Q: What does HSE06 on r2SCAN geometries give for C-doped AlN (P63mc, 6.25% of Al sites substituted, 3.0×10²¹ cm⁻³) (neutral-dopant supercell, cell held at the pristine r2SCAN lattice, mirror-only site symmetry, spin-orbit coupling omitted) (remark: not checked against measurements)?
A: The shift of the valence band edge on doping (aligned at the host's cores) is -0.071 eV, the spectral weight kept by the valence band edge is 67 %, the share of the valence band edge on C is 1.1 %, the spin splitting of the valence band edge (minority minus majority) is 0.029 eV, the shift of the conduction band edge on doping (aligned at the host's cores) is -0.259 eV and the spectral weight kept by the conduction band edge is 68 %.

Task: estimate the HSE06 on r2SCAN geometries result for α-Ga2O3 (R-3c) with H on 4.17% of the O sites (2.6×10²¹ cm⁻³) (periodic array of neutral dopants, at the undoped r2SCAN lattice, no spin-orbit coupling) (remark: not checked against measurements; its carriers are neither clearly free nor bound).
Answer: shift of the valence band edge on doping (aligned at the host's cores) -0.076 eV, spectral weight kept by the valence band edge 86 %, share of the valence band edge on H 1.3 %, shift of the conduction band edge on doping (aligned at the host's cores) 0.186 eV, spectral weight kept by the conduction band edge 89 % and share of the conduction band edge on H 2.7 %

Q: What does TASK on r2SCAN+rVV10 geometries give for 2H-WS2 (P63/mmc) with Cl on 2.08% of the S sites (7.7×10²⁰ cm⁻³) (bulk layered crystal, periodic array of neutral dopants, at the undoped r2SCAN+rVV10 lattice, site symmetry 3m, no spin-orbit coupling) (remark: not checked against measurements; another form is close in energy, and other methods may prefer it; its carriers are neither clearly free nor bound)?
A: The shift of the valence band edge on doping (aligned at the host's cores) is -0.031 eV, the spectral weight kept by the valence band edge is 99 %, the share of the valence band edge on Cl is 0.2 % and the spin splitting of the valence band edge (minority minus majority) is 0.024 eV.

Task: estimate the LAK on r2SCAN geometries result for Si-doped AlSb (F-43m, 2.7×10²⁰ cm⁻³, 1.56% of Sb sites substituted) (non-SOC calculation, ordered array of charge-neutral dopants, undoped r2SCAN+rVV10 cell parameters) (remark: not checked against measurements).
Answer: shift of the valence band edge on doping (aligned at the host's cores) 0.039 eV, spectral weight kept by the valence band edge 99 %, share of the valence band edge on Si 1.3 %, shift of the conduction band edge on doping (aligned at the host's cores) 0.022 eV, spectral weight kept by the conduction band edge 100 % and share of the conduction band edge on Si 0.3 %